Simulation summary

## HCOOH adsorbate on the clean (0001) surface of ruthenium, coverage 0.99 per nm², intact
rev-vdW-DF2 results
remark: at best metastable, as a reacted form is lower in r2SCAN+rVV10
shortest O_ads–Ru_surf bond distance: 2.17 Å